First-principles data

According to r²SCAN, polar orthorhombic (Pca21) ZrO2 with uncompensated vacancies on 1.56% of the O sites ((001) film at -2% biaxial strain, Zr32O63 cell, single domain, axis 1 the long one and 3 along the polarization as counted from fluorite) (remark: not checked against measurements) has a piezoelectric modulus e33 of -0.98 C/m2, a piezoelectric modulus e31 of -0.98 C/m2, a piezoelectric modulus e32 of -1.91 C/m2, a piezoelectric modulus e15 of -0.08 C/m2 and a piezoelectric modulus e24 of 0.85 C/m2. According to PBEsol, wurtzite AlN with Zn on 8.33% of the cation sites and Ge on 8.33% of the cation sites (stress-free, one quasi-random Al40Zn4Ge4N48 cell, single domain) (remark: not checked against measurements) has a piezoelectric modulus e33 of 1.44 C/m2, a piezoelectric modulus e31 of -0.60 C/m2, a piezoelectric modulus e15 of -0.35 C/m2 and an effective piezoelectric stress coefficient e31,f of a clamped film of -1.03 C/m2. According to HSE06, lanthanum-doped wurtzite AlN, 8.33% of cation sites, column-ordered along the c direction (unstrained single-domain Al44La4N48 supercell) (remark: not checked against measurements) has a piezoelectric modulus e33 of 1.06 C/m2, a piezoelectric modulus e31 of -0.51 C/m2, a piezoelectric modulus e15 of -0.48 C/m2 and an effective piezoelectric stress coefficient e31,f of a clamped film of -0.78 C/m2. According to LDA, HfO2 doped with 12.5% Mo (cation-site basis) in the polar orthorhombic Pca2_1 phase, with 6.25% cation vacancies (cation-site basis) as charge compensation (no applied stress, random alloy modelled by one Hf26Mo4O64 SQS, single-domain, axis convention: 1 the longest axis, 3 parallel to P on the fluorite-referenced branch) (remark: not checked against measurements; functionals disagree widely) has a piezoelectric modulus e33 of -1.71 C/m2. At the r2SCAN+rVV10 level, Hf0.25Zr0.75O2 in the polar orthorhombic phase (space group Pca2_1, No. 29) with uncompensated V_O on 6.25% of O sites (no applied stress, random alloy modelled by one Zr24Hf8O60 SQS, single-domain, axis convention: 1 the longest axis, 3 parallel to P on the fluorite-referenced branch) (remark: not checked against measurements) shows a piezoelectric modulus e33 of -2.17 C/m2, a piezoelectric modulus e31 of -1.37 C/m2, a piezoelectric modulus e32 of -1.73 C/m2, a piezoelectric modulus e15 of -0.21 C/m2 and a piezoelectric modulus e24 of 0.63 C/m2. According to r²SCAN, orthorhombic Pca2_1 HfO2 with La and Ce on 6.25% and 3.12% of the cation sites and compensating V_O on 1.56% of the O sites (no applied stress, random alloy modelled by one Hf29La2CeO63 SQS, single-domain, axis convention: 1 the longest axis, 3 parallel to P on the fluorite-referenced branch) (remark: not checked against measurements) has a piezoelectric modulus e33 of -1.39 C/m2, a piezoelectric modulus e31 of -1.69 C/m2, a piezoelectric modulus e32 of -1.41 C/m2, a piezoelectric modulus e15 of -0.30 C/m2 and a piezoelectric modulus e24 of 0.58 C/m2. At the r²SCAN level, orthorhombic Pca2_1 ZrO2 with La and Al on 3.12% and 3.12% of the cation sites and compensating V_O on 1.56% of the O sites (no applied stress, random alloy modelled by one Zr30LaAlO63 SQS, single-domain, axis convention: 1 the longest axis, 3 parallel to P on the fluorite-referenced branch) (remark: not checked against measurements) shows a piezoelectric modulus e33 of -1.53 C/m2, a piezoelectric modulus e31 of -1.68 C/m2, a piezoelectric modulus e32 of -1.98 C/m2, a piezoelectric modulus e15 of -0.25 C/m2 and a piezoelectric modulus e24 of 0.60 C/m2. At the LDA level, Zn/Hf co-substituted wurtzite AlN with cation-site fractions of 16.7% Zn and 16.7% Hf ((0001) growth plane, +1% biaxial strain, one quasi-random Al32Zn8Hf8N48 simulation cell, free of domain walls) (remark: not checked against measurements) shows a piezoelectric modulus e33 of 2.65 C/m2, a piezoelectric modulus e31 of -0.68 C/m2, a piezoelectric modulus e15 of -0.27 C/m2 and an effective piezoelectric stress coefficient e31,f of a clamped film of -2.16 C/m2. According to LDA, Mg/Mo co-substituted wurtzite GaN with cation-site fractions of 6.25% Mg and 2.08% Mo (fully relaxed, single Ga44Mg3MoN48 SQS, single domain) (remark: not checked against measurements) has a piezoelectric modulus e33 of 0.91 C/m2, a piezoelectric modulus e31 of -0.48 C/m2, a piezoelectric modulus e15 of -0.31 C/m2 and an effective piezoelectric stress coefficient e31,f of a clamped film of -0.73 C/m2. According to r²SCAN, wurtzite ZnO with Ca on 41.7% of the cation sites (stress-free, one quasi-random Zn28Ca20O48 cell, single domain) (remark: not checked against measurements) has a piezoelectric modulus e33 of 2.28 C/m2, a piezoelectric modulus e31 of -0.63 C/m2, a piezoelectric modulus e15 of -0.33 C/m2 and an effective piezoelectric stress coefficient e31,f of a clamped film of -2.95 C/m2. At the r2SCAN+rVV10 level, polar orthorhombic Hf0.25Zr0.75O2 (space group 29) with cation-site Ca at 3.12% and compensating O vacancies on 1.56% of the O sublattice (no applied stress, random alloy modelled by one Zr24Hf7CaO63 SQS, single-domain, axis convention: 1 the longest axis, 3 parallel to P on the fluorite-referenced branch) (remark: not checked against measurements) shows a piezoelectric modulus e33 of -1.46 C/m2, a piezoelectric modulus e31 of -1.33 C/m2, a piezoelectric modulus e32 of -1.75 C/m2, a piezoelectric modulus e15 of -0.20 C/m2 and a piezoelectric modulus e24 of 0.67 C/m2. According to r2SCAN+rVV10, polar orthorhombic (Pca21) Hf0.5Zr0.5O2 with Sc on 12.5% of the cation sites and Nb on 12.5% of the cation sites (stress-free, one quasi-random Hf12Zr12Sc4Nb4O64 cell, single domain, axis 1 the long one and 3 along the polarization as counted from fluorite) (remark: not checked against measurements) has a piezoelectric modulus e33 of -1.56 C/m2, a piezoelectric modulus e31 of -2.14 C/m2, a piezoelectric modulus e32 of -1.88 C/m2, a piezoelectric modulus e15 of -0.36 C/m2 and a piezoelectric modulus e24 of 0.71 C/m2.